Calculated properties

1. amorphous Al2O3 on amorphous In3GaZn2O8, Al atom (bonded to 4 O at 1.72 to 1.83 Å; 1.9 Å from the defect's centre; 1.8 Å into the amorphous Al2O3 from the interface) at an O vacancy (charge +2; 0.1 Å into the amorphous In3GaZn2O8 from the interface) in a stack: r2SCAN ΔSCF on HSE06 geometries (remark: atoms' shifts narrowly missed their lab check; one small model of the interface; includes a wider rearrangement of the stack; atoms move off their sites; the frozen core made Al's shifts 12% off in test molecules) Al 2p BE shift (reference: mean peak position inside the amorphous Al2O3, defect absent) 0.45 eV
2. gaseous Zr(MeCp)I3: PBE0-D3(BJ) total dipole moment 4.48 D, HOMO level -7.20 eV, calculated ε_LUMO − ε_HOMO 4.70 eV, zero-point vibrational correction 301.1 kJ mol⁻¹, S° at T = 298 K 503 J/(mol K), harmonic wavenumber of the strongest infrared band 839 cm^-1
3. substitutional Cl at the O site in amorphous InGaZnO4 quenched at 3 K/ps, O site, original bond lengths Zn–O 2.02 Å, In–O 2.07 Å, Zn–O 2.10 Å, In–O 2.12 Å: HSE06 hybrid DFT (remark: a learned potential made the glass; not checked against measurements; one site in one model; includes a lasting rearrangement of the glass) O-vacancy filling reaction energy vs. ½Cl2 (q_empty = 0, q_filled = +1, EF at CBM, favorable below zero) -1.36 eV, O-vacancy filling reaction energy vs. ½Cl2 (q_empty = +2, q_filled = +1, EF at CBM, favorable below zero) -1.78 eV
4. O vacancy near the interface of amorphous HfO2 on single-layer WSe2, within a-HfO2, 2.0 Å beyond interface 2, first shell of 3 Hf: HSE06+D3(BJ) (remark: one site in one model) net spin polarization N↑ − N↓ in charge state +2 0.00 μB, nearest Hf–Hf spacing across the vacancy for q = +2 3.65 Å
5. F⁻ production by DEA to gas-phase CFClI2 with CClI2 as the neutral fragment: PBE0-D3(BJ)//ωB97X-D3(BJ) (remark: not checked against measurements) thermochemical threshold at 0 K 0.94 eV
6. [Y(H2O)8]³⁺ + H2PO4⁻ ⇌ [Y(H2PO4)(H2O)7]²⁺ + H2O in water, ligand, in any protonation state: phosphate: r2SCAN-D4/SMD//B3LYP-D4 with 12 explicit outer waters (remark: the same calculation in ωB97M-V/SMD missed its lab check; the method's mean absolute error on like measurements is 1.9 log units) base-10 logarithm of the binding constant K at 25 °C 1.9
7. gas-phase reaction GaMe2(OtBu) → GaMe2 + OtBu: PBE0-D3(BJ) Ga-O internuclear distance to the outgoing ligand in the undissociated reactant 1.790 Å, Wiberg-Mayer bond order to the leaving group (total) 0.87, relaxed force constant of the bond that breaks 338 N/m, net Bader charge on the leaving group in the reactant -0.66 e, unrelaxed electronic dissociation energy 403 kJ mol⁻¹
8. chlorine-passivated Si0.5Ge0.5(100)-2×1 surface with a single Cl bonded to every dimer atom, etch step (*Ge)SiCl3 → *GeCl + SiCl2(g) (SiCl2 leaving; once the site has reacted with 2 HCl), Si site with initial bond lengths Si–Cl 2.03, 2.03, 2.04 Å and Si–Ge 2.43 Å, 2.03 and 2.43 Å bonds cleaved, 1.22 nm² cell: rev-vdW-DF2//r2SCAN+rVV10 (remark: not checked against measurements; includes the strain of a crowded layer; may include the relief of strain in an etched pit; one random arrangement of the alloy) reaction energy (to the adsorbed products, before desorption) 1.24 eV
9. single Rh atom on freestanding 1T-HfS2 monolayer with two S vacancies at nearest sites on opposite faces, initial adsorption site, periodic layer of 46 atoms per supercell: HSE06+rVV10 on r2SCAN+rVV10 geometries (remark: the spin state depends on the k-mesh) E_HOMO − E_vac (atom side) -5.05 eV, LUMO level, with the atom-side vacuum level as zero -4.71 eV
10. HfO2 (Pca21), Si–vacancy pair moving on the Hf sublattice, path: the lowest for long-range travel along one line, charge -4: r2SCAN meta-GGA (remark: a rival form or path lies close; not checked against measurements) volume of migration, defined as +∂Em/∂p -7.7 Å3, dE_m/dε for in-plane biaxial strain, (001) plane (ε > 0 in tension) 215 meV/%, strain sensitivity of the diffusion (migration) barrier, ∂Em/∂ε, uniaxial stress along [100], tension positive 12 meV/%
11. asymmetric 35.4° grain boundary (1 -4 1)/(-11 -4 5) (Σ27) in CsCl-type ScAl: DFT (PBEsol) (remark: not checked against measurements; a lower structure may exist; may depend on the cell's size) GBE 0.75 J/m^2
12. Mg (single atom) / free-standing pristine 1L 1T-PtSe2: rev-vdW-DF2 on r2SCAN+rVV10 geometries (remark: not checked against measurements; may not be converged; a trap on the path costs more to leave) through-sheet diffusion barrier from where the atom lands 1.07 eV
13. elementary step SiH2I* → SiH2* + I* over the silicon-terminated (021) facet of C49-phase TiSi2 (axis convention a < c < b): harmonic transition-state theory on optB88-vdW//rev-vdW-DF2 (remark: the same calculation in rev-vdW-DF2 missed its lab check on barriers) log10 of the forward rate constant in s⁻¹ at 200 °C 8.3, log10 of the forward rate constant in s⁻¹ at 300 °C 9.1, log10 of the forward rate constant in s⁻¹ at 400 °C 9.7, common logarithm of the rate constant of the back reaction in s⁻¹ per site, at 300 °C and unit coverages 5.5
14. F-43m SiGe containing 8.7×10²⁰ cm⁻³ of P_Ge defects (3.7% of Ge sites), ordered-alloy model without spin-orbit coupling, periodic arrangement of neutral dopant atoms, undoped bulk r2SCAN cell dimensions: LAK on r2SCAN geometries (remark: the same calculation in HSE06 missed its lab check) optical effective mass of electrons m*_opt 0.397 m_e, unscreened plasma energy ħω_p 1.74 eV
15. removal of one hydrogen atom from an isolated SnH2I molecule to leave SnHI: ωB97M-V//ωB97X-D3(BJ) (remark: not checked against measurements) energy required to break the bond at T = 0 K 1.64 eV
16. surface reaction between WOF4* and SiH3* giving WOF3* and SiH3F* on tungsten (110): RPBE//rev-vdW-DF2 (remark: this method puts whole depositions too far uphill) ΔEr (each adsorbed species calculated separately) -1.21 eV